compound & space group & functional & result \\
\hline
NiPZr & P6̄2m, #189 & SevenNet-l3i5 (machine-learned potential) & shear modulus (VRH average) 46.89 GPa; polycrystalline Young's modulus (Hill) 129.2 GPa; C11 216.9 GPa; C12 162.3 GPa; C13 142.6 GPa; C33 256.0 GPa \\
ordered W₀.₅Mo₀.₅N & C2/m, #12 & MACE-MPA-0 (machine-learned potential) & shear modulus (VRH average) 221.9 GPa; polycrystalline Young's modulus (Hill) 571.0 GPa \\